crystal  system  theory  net atomic charge of yttrium in the Hirshfeld scheme [e]  Hirshfeld partial charge on each chlorine atom [e]  sum of Hirshfeld atomic charges over the trimethylamine ligand [e]  unpaired spin population on yttrium from Hirshfeld analysis  Hirshfeld spin on each Cl  trimethylamine-ligand Hirshfeld spin population
gaseous YCl3(NMe3)⁻  doublet, anion of: trichloro(trimethylamine)yttrium  ωB97X-D3(BJ)  0.10  -0.37  0.01  0.90  0.02  0.03